Computed values

HSEsol run on ScOBr, Zr substituting for Sc in a sheet, 1 in 8 (remark: doubtful) finished: ionization energy = 4.46 eV
r2SCAN+rVV10 run on Zr4GaN3 (No. 194), neutral V_Zr (3-fold site), 48-atom simulation cell, with respect to the elemental phases (remark: doubtful: it includes the strain energy of another functional's geometry) finished: defect formation energy = 3.74 eV
MS0 run on HfZrCoSi2 (No. 119) finished: theoretical band gap = 0.00 eV
HSEsol run on Ag6NiF8 (No. 148), neutral He_i, periodic cell with 30 atoms finished: net spin moment of the cell = 4 μB, largest spin moment on one atom = 1.770 μB
WC run on ScZn2Ga2 (No. 139), (100) slab, 3.9 Å slab finished: density of states within about 0.2 eV of the Fermi level = 0.511 states/eV per atom
DFT (r2SCAN) run on Al6NP4As (No. 6), Te_P (site 4 of 4), 1 in every 8 substituted finished: lattice constant a = 6.563 Å, lattice constant b = 3.811 Å, lattice constant c = 9.337 Å, mean distance from the doped site to its 4 nearest neighbours = 2.614 Å, change in volume per atom = 3.029 %
HISS run on C15 NbCr2 (Fd-3m), Sr substituting for Nb, 1 in 8 finished: density of states within about 0.4 eV of the Fermi level = 0.481 states/eV per atom
DFT-PBEsol run on Ta2NbCN2 (No. 8), neutral V_Ta (site 3 of 4), 36-atom simulation cell, with respect to the elemental phases finished: defect formation energy = 4.26 eV
DFT-PBEsol run on Zr5Zn4Ga (No. 123) finished: lowest optical phonon at the zone centre (negative if imaginary) = 57.76 cm⁻¹
DFT-PBEsol run on Ta6Ag3Au (No. 38) (remark: doubtful: it relaxed to a cell whose proportions differ from the given one's by over 8%) finished: longitudinal speed of sound in a polycrystal = 4.302 km/s, transverse speed of sound in a polycrystal = 2.167 km/s, elastic Debye temperature = 280.4 K
hybrid DFT (HSE06) run on Pd2ZnIn (No. 225), (110) slab, 11.1 Å slab finished: theoretical band gap = 0.00 eV
DFT (r2SCAN) run on Al2SnTe (No. 122), Bi_Sn, 1 in every 8 substituted finished: lattice constant a = 6.257 Å, lattice constant c = 12.49 Å, mean distance from the doped site to its 4 nearest neighbours = 2.751 Å, change in volume per atom = 0.914 %
DFT-PBEsol run on Na2TlPS4 (No. 121), neutral V_Na, periodic cell with 32 atoms finished: theoretical widest gap near the Fermi level = 2.565 eV, theoretical gap between filled and empty levels = 0.000 eV
DFT-PBEsol run on Hf2PdSi2 (C2/m), Ge substituting for Si (next to 5 Hf, 3 Pd and 1 Si), 1 in 12 finished: density of states within about 0.4 eV of the Fermi level = 0.418 states/eV per atom
rMS-RPBEl run on RbK2OsO4 (No. 119) (remark: doubtful: it includes the strain energy of another functional's geometry) finished: energy of formation = -1.14 eV/atom
hybrid DFT (HSE06) run on Ba2SrV2O8 (No. 166) finished: volume = 15.5 Å³/atom